Computed values

## UPt$_{2}$Ge$_{2}$ (P4/nmm)
PBEsol results
magnetization M: 0.00 Bohr magnetons per atom

## B$_{6}$P$_{2}$O$_{11}$ (C2)
PBE results
magnetization M: 0.00 Bohr magnetons per atom

## MgCdGe$_{2}$P$_{4}$ (I$\bar{4}$)
r2SCAN+rVV10 results
magnetization M: 0.00 Bohr magnetons per atom

## monoclinic GdNbO$_{4}$
r2SCAN results
magnetization M: 0.00 Bohr magnetons per atom

## double perovskite Ba$_{2}$YRuO$_{6}$
HSE06 results
magnetization M: 0.00 Bohr magnetons per atom

## CdZnS$_{2}$ (Pmc2$_{1}$)
r2SCAN+rVV10 results
magnetization M: 0.00 Bohr magnetons per atom

## Li3MgZn4 (I-42d)
r2SCAN results
magnetization M: 0.00 Bohr magnetons per atom

## Gd$_{3}$(OH)$_{3}$S$_{3}$·H$_{2}$O (Cm)
r2SCAN+rVV10 results
magnetization M: 0.00 Bohr magnetons per atom

## Re$_{11}$Pd$_{2}$Al$_{7}$ (P4/mmm)
PBE results
magnetization M: 0.00 Bohr magnetons per atom

## Ho2Pd3Sb2 (Pn-3m)
r2SCAN results
remark: 4f moments left out
magnetization M: 0.00 Bohr magnetons per atom

## LaSeS (Immm)
r2SCAN results
magnetization M: 0.00 Bohr magnetons per atom

## Sr$_{3}$CuAu$_{2}$As$_{3}$ (Cmcm)
r2SCAN+rVV10 results
magnetization M: 0.00 Bohr magnetons per atom

## Al$_{2}$W$_{3}$O$_{12}$ (R3)
r2SCAN results
magnetization M: 0.00 Bohr magnetons per atom

## K$_{2}$ZnI$_{4}$ (Cmcm)
r2SCAN+rVV10 results
magnetization M: 0.00 Bohr magnetons per atom

## CaZnAl (P6$_{3}$/mmc)
r2SCAN results
magnetization M: 0.00 Bohr magnetons per atom

## Bi$_{2}$CdTiO$_{6}$ (R3)
r2SCAN results
magnetization M: 0.00 Bohr magnetons per atom

## delta-WN (P$\bar{6}$m2)
r2SCAN results
magnetization M: 0.00 Bohr magnetons per atom

## TiRuO$_{4}$ (P$\bar{4}$2$_{1}$m)
r2SCAN+U results
magnetization M: 0.00 Bohr magnetons per atom

## La$_{4}$C$_{3}$ (I$\bar{4}$3d)
r2SCAN results
magnetization M: 0.00 Bohr magnetons per atom

## RaBa$_{2}$Cl$_{6}$ (P$\bar{3}$m1)
r2SCAN+rVV10 results
magnetization M: 0.00 Bohr magnetons per atom

## BaCa2Br6 (I-42m)
r2SCAN+rVV10 results
magnetization M: 0.00 Bohr magnetons per atom

## Sr$_{2}$YTaO$_{6}$ (I4/m)
r2SCAN results
magnetization M: 0.00 Bohr magnetons per atom

## Rb$_{2}$PbBr$_{2}$Cl$_{4}$ (I4/mmm)
r2SCAN+rVV10 results
magnetization M: 0.00 Bohr magnetons per atom

## iodide of Millon's base (Hg$_{2}$NI)
r2SCAN+D4 results
magnetization M: 0.00 Bohr magnetons per atom

## Sr2CaP2 (P3m1)
LAK results
magnetization M: 0.00 Bohr magnetons per atom

## Rb$_{2}$La$_{2}$ZnS$_{5}$ (P3m1)
r2SCAN+rVV10 results
magnetization M: 0.00 Bohr magnetons per atom

## Y$_{2}$NiSn$_{6}$ (Cmmm)
r2SCAN results
magnetization M: 0.00 Bohr magnetons per atom

## YSc$_{3}$O$_{6}$ (C2/c)
PBE results
magnetization M: 0.00 Bohr magnetons per atom

## tetragonal antiperovskite Li$_{2}$(OH)Cl
r2SCAN+D4 results
magnetization M: 0.00 Bohr magnetons per atom

## CdTcI$_{2}$Cl$_{4}$ (P$\bar{1}$)
HSE06+D3 results
magnetization M: 0.00 Bohr magnetons per atom

## Fe$_{2}$RhAl$_{2}$ (Cmmm)
r2SCAN results
remark: the magnetic order is undecided
magnetization M: 0.00 Bohr magnetons per atom

## Li5CoN2 (P6/mmm)
r2SCAN results
magnetization M: 0.00 Bohr magnetons per atom